First-principles data

At the rVV10 level, MoSeTe (P-3m1) (on the lattice of ZrSeTe) shows a mean nearest-neighbour distance of 2.704 Å and a ⟨d⟩ from the Mo site to its 6 NNs of 2.748 Å.
At the DFT-r2SCAN level, Cr3Si-type Mo3Sn (-3% biaxial strain parallel to (001), zero out-of-plane strain) shows a mean nearest-neighbour distance of 2.557 Å, a minimum distance from Mo to its nearest neighbors of 2.457 Å and a longest Mo bond length in the first coordination shell of 3.094 Å.
According to DFT-r2SCAN, monoclinic CsRbAuF6 (Cm) (+3% biaxial strain parallel to (010), zero out-of-plane strain) has a mean nearest-neighbour distance of 2.232 Å.
According to DFT-r2SCAN, trigonal Cd2SnSSe2 (P3m1) (using the Cd2ZnSSe2 cell parameters) has a mean nearest-neighbour distance of 2.521 Å and a ⟨d⟩ from the Sn site to its 4 NNs of 2.742 Å.
At the DFT-HSE06 level, trigonal AuAlS2 (P3m1) (using the AgAlS2 cell parameters) shows a mean nearest-neighbour distance of 2.377 Å and a ⟨d⟩ from the Au site to its 4 NNs of 2.669 Å.
At the DFT-r2SCAN level, LaZr2Ir2 (I4/mmm) (on the lattice of LaTa2Ir2) shows a mean nearest-neighbour distance of 2.750 Å and a ⟨d⟩ from the Zr site to its 4 NNs of 2.634 Å.
According to DFT-PBEsol, orthorhombic RuCu2 (Immm) (using the AgCu2 cell parameters) has a mean nearest-neighbour distance of 2.585 Å and a ⟨d⟩ from the Ru site to its 12 NNs of 2.667 Å.
At the DFT-PBEsol level, hexagonal Lu4SnC2Bi (P-6m2) (using the Lu4SnC2Sb cell parameters) shows a mean nearest-neighbour distance of 2.577 Å and a ⟨d⟩ from the Bi site to its 12 NNs of 3.351 Å.
At the DFT-r2SCAN level, tetragonal Ca2La4Pb2ON (I4/mmm) (using the Ca2La4Sn2ON cell parameters) shows a mean nearest-neighbour distance of 2.687 Å and a ⟨d⟩ from the Pb site to its 12 NNs of 3.550 Å.
According to DFT-r2SCAN, cubic MgInGa4S8 (F-43m) (uniaxially strained by -3% along [111], zero transverse strain) has a mean nearest-neighbour distance of 2.427 Å, a minimum distance from Ga to its nearest neighbors of 2.437 Å and a longest Ga bond length in the first coordination shell of 2.512 Å.
At the DFT-r2SCAN level, orthorhombic Be2PN3 (Cmc21) (uniaxially strained by +1.5% along [001], zero transverse strain) shows a mean nearest-neighbour distance of 1.663 Å, a minimum distance from N to its nearest neighbors of 1.610 Å and a longest N bond length in the first coordination shell of 1.844 Å.
According to DFT-r2SCAN, rhombohedral Sr2CuSi (R3m) (using the Sr2CuGa cell parameters) has a mean nearest-neighbour distance of 2.868 Å and a ⟨d⟩ from the Si site to its 3 NNs of 2.526 Å.
According to DFT-r2SCAN, trigonal Lu3C2 (P-3m1) (using the Y3C2 cell parameters) has a mean nearest-neighbour distance of 2.402 Å and a mean first-shell distance ⟨R⟩ for the Lu site of 2.479 Å.
According to DFT-PBEsol, tetragonal Nb3C2 (P4/mbm) (using the Nb3B2 cell parameters) has a mean nearest-neighbour distance of 2.317 Å and a mean first-shell distance ⟨R⟩ for the C site of 2.311 Å.
At the DFT-r2SCAN level, Cd3N2 (C2/m) (on the lattice of Ca3N2) shows a mean nearest-neighbour distance of 2.235 Å and a mean first-shell distance ⟨R⟩ for the Cd site of 2.550 Å.
At the DFT-r2SCAN level, rhombohedral WRu3Si4 (R3) ([11-20], [1-100] shear strain component = +1.5%) shows a mean nearest-neighbour distance of 2.391 Å, a minimum distance from W to its nearest neighbors of 2.455 Å and a longest W bond length in the first coordination shell of 2.901 Å.
According to DFT-r2SCAN, tetragonal Ba2Pb2As2O (I4/mmm) (using the Ba2Ca2As2O cell parameters) has a mean nearest-neighbour distance of 2.750 Å and a ⟨d⟩ from the Pb site to its 2 NNs of 2.356 Å.
According to DFT-r2SCAN, tetragonal Au2Ag2SnSb (I4mm) (using the Au2Cu2SnSb cell parameters) has a mean nearest-neighbour distance of 2.620 Å and a ⟨d⟩ from the Ag site to its 12 NNs of 2.857 Å.
According to r²SCAN+D3(BJ), trigonal Se (P3121) (+1.6% biaxial strain parallel to (11-20), zero out-of-plane strain) has a mean nearest-neighbour distance of 2.388 Å, a minimum distance from Se to its nearest neighbors of 2.387 Å and a longest Se bond length in the first coordination shell of 2.389 Å.
According to DFT-r2SCAN, cubic NaCdIrH6 (F-43m) (using the NaMgIrH6 cell parameters) has a mean nearest-neighbour distance of 1.823 Å and a ⟨d⟩ from the Cd site to its 12 NNs of 2.412 Å.
According to DFT-r2SCAN, orthorhombic LaAuZn2Si (Imm2) (using the LaAuZn2Ge cell parameters) has a mean nearest-neighbour distance of 2.674 Å and a ⟨d⟩ from the Si site to its 5 NNs of 2.551 Å.
At the DFT-PBEsol level, monoclinic Lu2AlSn3O6 (C2/m) (using the Lu2ScSn3O6 cell parameters) shows a mean nearest-neighbour distance of 2.126 Å and a ⟨d⟩ from the Al site to its 6 NNs of 1.998 Å.
According to DFT-HSE06, trigonal SrMg2H6 (P-31m) (-2.25% biaxial strain parallel to (11-20), zero out-of-plane strain) has a mean nearest-neighbour distance of 1.973 Å, a minimum distance from Sr to its nearest neighbors of 2.381 Å and a longest Sr bond length in the first coordination shell of 2.397 Å.
At the DFT-PBEsol level, orthorhombic Pt2PdGe (Fmmm) (using the Pt2NiGe cell parameters) shows a mean nearest-neighbour distance of 2.500 Å and a ⟨d⟩ from the Pd site to its 2 NNs of 2.444 Å.
According to DFT-r2SCAN, tetragonal Mg3BN3 (P4/mmm) (uniaxially strained by +2.4% along [001], zero transverse strain) has a mean nearest-neighbour distance of 1.772 Å, a minimum distance from N to its nearest neighbors of 1.345 Å and a longest N bond length in the first coordination shell of 2.181 Å.
According to DFT-r2SCAN, hexagonal YTlSe2 (P63/mmc) (+2% biaxial strain parallel to (0001), zero out-of-plane strain) has a mean nearest-neighbour distance of 3.024 Å, a minimum distance from Y to its nearest neighbors of 2.906 Å and a longest Y bond length in the first coordination shell of 2.906 Å.
According to DFT-r2SCAN, orthorhombic GeS2 (Pna21) (using the SiS2 cell parameters) has a mean nearest-neighbour distance of 2.208 Å and a ⟨d⟩ from the Ge site to its 4 NNs of 2.215 Å.
According to DFT-r2SCAN, trigonal ZnVF6 (P312) (using the ZnNbF6 cell parameters) has a mean nearest-neighbour distance of 1.889 Å and a ⟨d⟩ from the V site to its 6 NNs of 1.863 Å.
At the DFT-HSE06 level, monoclinic Na2AcLuS4 (P2/m) (using the Na2AcLuSe4 cell parameters) shows a mean nearest-neighbour distance of 2.911 Å and a ⟨d⟩ from the S site to its 6 NNs of 3.039 Å.
According to DFT-r2SCAN, tetragonal Ti2Se (P4/nmm) (using the Zr2Se cell parameters) has a mean nearest-neighbour distance of 2.639 Å and a ⟨d⟩ from the Ti site to its 10 NNs of 3.000 Å.
According to DFT-r2SCAN, TiSiC2 (P63mc) (-4.5% biaxial strain in the (10-10) plane, other dimensions held) has a mean nearest-neighbour distance of 1.859 Å, a minimum distance from Si to its nearest neighbors of 1.823 Å and a longest Si bond length in the first coordination shell of 1.904 Å.
According to DFT-r2SCAN, monoclinic La2YFe3Si6 (C2/m) ([100], [010] shear strain component = +1.12%) has a mean nearest-neighbour distance of 2.499 Å, a minimum distance from Y to its nearest neighbors of 3.033 Å and a longest Y bond length in the first coordination shell of 3.482 Å.